First-principles data

r²SCAN+rVV10 run on a (111) superlattice of perovskite SrTiO3 and CaTiO3, 1 and 3 cation planes in turn, stress-free (remark: not checked against measurements) finished: energy with respect to 0.25 SrTiO3 + 0.75 CaTiO3 in their perovskite phases = 51.7 meV per formula unit
DFT-LDA run on Ca-substituted perovskite SrTiO3 (6 Ca on Sr sites per 8 formula units), disorder modeled by one quasirandom supercell at zero stress (remark: not checked against measurements; the perovskite cell's tilts and polarity may come from its cation order) finished: energy with respect to 0.25 SrTiO3 + 0.75 CaTiO3 in their perovskite phases = 53.6 meV per formula unit